Calculated properties

| Formula | Space group | System | Theory | Remark | Result |
|---|---|---|---|---|---|
| indium niobate | Pnc2 | -2.4% (001) biaxial strain | r2SCAN meta-GGA | - | maximum distance from O to its first-shell neighbors 2.197 Å; lattice strain Δd/d_0 of the (001) planes 2.809 % |
| CdZn3W4O16 | P2 | +2% biaxial strain in the (100) plane, other dimensions held | r2SCAN meta-GGA | doubtful: two programs disagree under PBEsol | maximum distance from O to its first-shell neighbors 2.218 Å |
| SnSiO4 | Cmmm | under 10 GPa pressure | r2SCAN meta-GGA | - | maximum distance from O to its first-shell neighbors 2.257 Å; volumetric strain -3.504 % |
| Ba2CuO3 | Immm | +0.75% (001) biaxial strain | r2SCAN meta-GGA | - | maximum distance from O to its first-shell neighbors 2.074 Å; lattice strain Δd/d_0 of the (001) planes -0.551 % |
| mercury(II) molybdate | C2/c | - | r2SCAN meta-GGA | - | maximum distance from O to its first-shell neighbors 2.385 Å |
| indium disilicate | C2/m | uniaxial [001] strain of +2% | HSE06 hybrid DFT | - | maximum distance from O to its first-shell neighbors 1.637 Å; average lateral strain -0.666 % |
| Mg2Sc2MoWO8 | C2/m | uniaxial [010] strain of +0.75% | HSE06 hybrid DFT | not the ground state | maximum distance from O to its first-shell neighbors 2.143 Å; average lateral strain -0.232 % |
| monoclinic aluminum niobate | - | +2% (001) biaxial strain | r2SCAN meta-GGA | - | maximum distance from O to its first-shell neighbors 2.193 Å; lattice strain Δd/d_0 of the (001) planes -1.127 % |
| CoPt3O6 | Cmmm | under 8 GPa pressure | HSE06 hybrid DFT | not the ground state | maximum distance from O to its first-shell neighbors 2.145 Å; volumetric strain -3.184 % |
| La2SeO5 | Aem2 | - | r2SCAN meta-GGA | - | maximum distance from O to its first-shell neighbors 2.390 Å |
| Ag2Au2SnPbO4 | C2 | +1% (001) biaxial strain | r2SCAN meta-GGA | - | maximum distance from O to its first-shell neighbors 2.327 Å |
| Bi2Si2O7 | C2/m | at 12 GPa | r2SCAN meta-GGA | - | maximum distance from O to its first-shell neighbors 1.655 Å; volumetric strain -13.91 % |
| ZnTeO4 | P2/c | +2.4% (010) biaxial strain | HSE06 hybrid DFT | - | maximum distance from O to its first-shell neighbors 2.243 Å; lattice strain Δd/d_0 of the (010) planes -2.102 % |
| Sr2CrNbO6 | C2/m | under 4 GPa pressure | HSE06 hybrid DFT | not the ground state | maximum distance from O to its first-shell neighbors 1.961 Å; volumetric strain -2.107 % |
| scandium vanadate | P2/c | under 12 GPa pressure | r2SCAN meta-GGA | - | maximum distance from O to its first-shell neighbors 1.847 Å; volumetric strain -6.159 % |
| AgSeO3 | P21/m | +3% biaxial strain in the (001) plane | HSE06 hybrid DFT | - | maximum distance from O to its first-shell neighbors 1.917 Å; lattice strain Δd/d_0 of the (001) planes -1.520 % |
| AsOF | Pna2_1 | uniaxial [001] strain of +3% | r2SCAN+D3(BJ) | - | maximum distance from O to its first-shell neighbors 1.801 Å; average lateral strain -0.825 % |
| Y6C2NO3 | C2/m | under 2 GPa pressure | r2SCAN meta-GGA | - | maximum distance from O to its first-shell neighbors 2.481 Å; volumetric strain -1.302 % |
| strontium orthogermanate | Ama2 | -3% (010) biaxial strain | r2SCAN meta-GGA | - | maximum distance from O to its first-shell neighbors 1.765 Å; lattice strain Δd/d_0 of the (010) planes 4.750 % |
| yttrium niobate | P2/c | under 5 GPa pressure | r2SCAN meta-GGA | - | maximum distance from O to its first-shell neighbors 1.950 Å; volumetric strain -2.926 % |
| Bi2In2S5O | P1 | -0.75% (010) biaxial strain | r2SCAN meta-GGA | - | maximum distance from O to its first-shell neighbors 2.304 Å; lattice strain Δd/d_0 of the (010) planes 0.955 % |
| Mg2GeO4 | Imma | at 8 GPa | r2SCAN meta-GGA | - | maximum distance from O to its first-shell neighbors 2.018 Å; volumetric strain -4.430 % |
| Nb2MoO8 | P1 | +1.6% (001) biaxial strain | r2SCAN meta-GGA | - | maximum distance from O to its first-shell neighbors 2.152 Å; lattice strain Δd/d_0 of the (001) planes -1.109 % |
| fergusonite LuNbO4 | C2/c | -1% biaxial strain in the (001) plane | HSE06 hybrid DFT | - | maximum distance from O to its first-shell neighbors 1.922 Å; lattice strain Δd/d_0 of the (001) planes 0.864 % |